Computed values

Task: estimate the PBE0 result for Ba1 O4 Sn1 Sr1 (space group Cmc2_1) (remark: doubtful: it includes the strain energy of another functional's geometry).
Answer: ΔE_mix vs. Cmce Sr2SnO4 and Cmce Ba2SnO4 15.46 meV atom⁻¹